Sc6Al2BO in Fm-3m; DFT-PBEsol (remark: without LO-TO splitting); highest optical phonon frequency at Γ: 582 cm-1
ordered Cd$_{0.6}$Zn$_{0.4}$Se$_{0.4}$Te$_{0.6}$ in R3m, No. 160; DFT-HSE06; calculated band gap E$_g$: 1.21 eV
Al3GaSiO8 in Cm; DFT (LDA); calculated band gap E$_g$: 4.08 eV
rhombohedral LN in R3c, No. 161, ε$_{biax}$ = +1% in the (11-20) plane, all other strains zero; DFT-HSE06; ⟨d$_{NN}$⟩: 1.908 Å; minimum distance from Li to its nearest neighbors: 2.081 Å; longest Li–X distance (X = first-shell neighbor): 2.255 Å